Simulation summary

- bare InAs(110), reaction H2 → H* + H* (dissociative adsorption), 1.57 nm² cell: r2SCAN+rVV10 H-As internuclear distance across the new bond in the optimized product structure 1.52 Å, H-In internuclear distance across the new bond in the optimized product structure 1.73 Å